DFT results

At the r2SCAN level, AlZnPt$_{6}$ [No. 123] shows an average Bader volume of Pt of 17.2 Å³, an average Bader volume of Zn of 9.8 Å³ and an average Bader volume of Al of 4.9 Å³. At the r²SCAN+rVV10 level, SnHgAg$_{2}$TeSe$_{3}$ [No. 8] shows an average Bader volume of Ag of 23.8 Å³, an average Bader volume of Hg of 27.9 Å³, an average Bader volume of Sn of 23.0 Å³, an average Bader volume of Te of 38.2 Å³ and an average Bader volume of Se of 31.3 Å³. At the r2SCAN level, LiCdF3 [P6322] shows an average Bader volume of Li of 2.8 Å³, an average Bader volume of Cd of 14.5 Å³ and an average Bader volume of F of 14.2 Å³. According to r2SCAN, VTiP [No. 62] has an average Bader volume of Ti of 10.3 Å³, an average Bader volume of V of 11.3 Å³ and an average Bader volume of P of 18.8 Å³. At the r2SCAN level, ZnRh$_{3}$Sr$_{3}$ [No. 63] shows an average Bader volume of Sr of 20.0 Å³, an average Bader volume of Rh of 28.3 Å³ and an average Bader volume of Zn of 20.3 Å³. At the r2SCAN level, Zr$_{3}$ScC$_{2}$ [No. 164] shows an average Bader volume of Sc of 12.2 Å³, an average Bader volume of Zr of 20.7 Å³ and an average Bader volume of C of 15.7 Å³. At the r²SCAN+rVV10 level, C7H7N13O7 [P-1] shows an average Bader volume of C of 6.9 Å³, an average Bader volume of H of 2.1 Å³, an average Bader volume of O of 15.3 Å³ and an average Bader volume of N of 11.5 Å³. At the r2SCAN level, Sc$_{2}$Y$_{3}$ [No. 166] shows an average Bader volume of Y of 30.0 Å³ and an average Bader volume of Sc of 28.6 Å³. According to r2SCAN, Zn$_{3}$Zr [No. 194] has an average Bader volume of Zr of 15.1 Å³ and an average Bader volume of Zn of 16.3 Å³. According to r2SCAN, CaSc4Au5 [P4/mmm] has an average Bader volume of Ca of 13.9 Å³, an average Bader volume of Sc of 10.9 Å³ and an average Bader volume of Au of 28.7 Å³. At the r2SCAN level, Zr$_{4}$Rb$_{5}$F$_{21}$ [No. 4] shows an average Bader volume of Rb of 25.7 Å³, an average Bader volume of Zr of 9.7 Å³ and an average Bader volume of F of 15.6 Å³. According to r2SCAN, ZnMnB [No. 63] has an average Bader volume of Mn of 9.9 Å³, an average Bader volume of Zn of 13.4 Å³ and an average Bader volume of B of 8.4 Å³. According to r2SCAN, PtMn$_{2}$Sb$_{6}$ [No. 162] has an average Bader volume of Mn of 13.5 Å³, an average Bader volume of Pt of 24.8 Å³ and an average Bader volume of Sb of 27.6 Å³. At the r²SCAN+rVV10 level, InMgRbBr$_{4}$ [No. 11] shows an average Bader volume of Rb of 29.8 Å³, an average Bader volume of Mg of 6.2 Å³, an average Bader volume of In of 31.7 Å³ and an average Bader volume of Br of 42.6 Å³. According to r2SCAN, AlAg$_{6}$Mg$_{12}$ [No. 148] has an average Bader volume of Mg of 7.9 Å³, an average Bader volume of Ag of 36.3 Å³ and an average Bader volume of Al of 51.4 Å³. At the r²SCAN+rVV10 level, C$_{18}$H$_{16}$N$_{2}$ [No. 14] shows an average Bader volume of C of 10.5 Å³, an average Bader volume of H of 6.5 Å³ and an average Bader volume of N of 11.3 Å³. According to r²SCAN+rVV10, C$_{11}$H$_{18}$O$_{3}$ [No. 4] has an average Bader volume of C of 8.6 Å³, an average Bader volume of H of 6.5 Å³ and an average Bader volume of O of 15.8 Å³. According to r²SCAN+U, V$_{2}$UO$_{6}$ [No. 162] has an average Bader volume of U of 14.5 Å³, an average Bader volume of V of 7.5 Å³ and an average Bader volume of O of 12.2 Å³. At the r²SCAN+rVV10 level, CsLuZnS3 [Cmcm] shows an average Bader volume of Cs of 35.9 Å³, an average Bader volume of Lu of 13.6 Å³, an average Bader volume of Zn of 12.6 Å³ and an average Bader volume of S of 30.9 Å³. At the r²SCAN+rVV10 level, Cs2Th2Se5 [Cmce] shows an average Bader volume of Cs of 38.3 Å³, an average Bader volume of Th of 21.5 Å³ and an average Bader volume of Se of 34.2 Å³. According to r2SCAN, ZnAuLa$_{2}$ [No. 225] has an average Bader volume of La of 24.1 Å³, an average Bader volume of Au of 32.8 Å³ and an average Bader volume of Zn of 26.2 Å³. At the r²SCAN+rVV10 level, Sr$_{12}$P$_{5}$N$_{2}$ [No. 12] shows an average Bader volume of Sr of 24.6 Å³, an average Bader volume of P of 48.8 Å³ and an average Bader volume of N of 23.1 Å³. According to r2SCAN, Al$_{7}$Zn$_{2}$Y$_{3}$ [No. 166] has an average Bader volume of Y of 17.2 Å³, an average Bader volume of Zn of 21.8 Å³ and an average Bader volume of Al of 18.8 Å³. According to r²SCAN+U, MoSnInO$_{6}$ [No. 102] has an average Bader volume of In of 11.4 Å³, an average Bader volume of Sn of 10.1 Å³, an average Bader volume of Mo of 9.5 Å³ and an average Bader volume of O of 12.9 Å³. According to r2SCAN, SnYbRa$_{2}$O$_{6}$ [No. 225] has an average Bader volume of Ra of 25.0 Å³, an average Bader volume of Yb of 11.3 Å³, an average Bader volume of Sn of 9.8 Å³ and an average Bader volume of O of 13.7 Å³. According to r2SCAN, Cr$_{2}$MnNa$_{2}$Se$_{6}$ [No. 12] has an average Bader volume of Na of 9.8 Å³, an average Bader volume of Mn of 10.4 Å³, an average Bader volume of Cr of 10.6 Å³ and an average Bader volume of Se of 32.0 Å³. According to r²SCAN+U+rVV10, Mn2F7 [P-1] has an average Bader volume of Mn of 7.2 Å³ and an average Bader volume of F of 14.3 Å³. At the r²SCAN+U level, Cu$_{2}$RhO$_{6}$Se [No. 15] shows an average Bader volume of Cu of 11.5 Å³, an average Bader volume of Rh of 11.1 Å³, an average Bader volume of Se of 8.4 Å³ and an average Bader volume of O of 11.4 Å³. According to r2SCAN, GaZnZr$_{2}$ [No. 123] has an average Bader volume of Zr of 16.6 Å³, an average Bader volume of Zn of 19.0 Å³ and an average Bader volume of Ga of 21.6 Å³. At the r2SCAN level, BaCuSe$_{2}$O$_{6}$ [No. 15] shows an average Bader volume of Ba of 25.2 Å³, an average Bader volume of Cu of 11.5 Å³, an average Bader volume of Se of 15.8 Å³ and an average Bader volume of O of 16.1 Å³. At the r2SCAN level, Zr2V3Si4 [P21/c] shows an average Bader volume of Zr of 13.8 Å³, an average Bader volume of V of 10.9 Å³ and an average Bader volume of Si of 18.4 Å³. At the r2SCAN level, Zn$_{2}$AcSr [No. 225] shows an average Bader volume of Sr of 21.0 Å³, an average Bader volume of Ac of 31.5 Å³ and an average Bader volume of Zn of 32.6 Å³.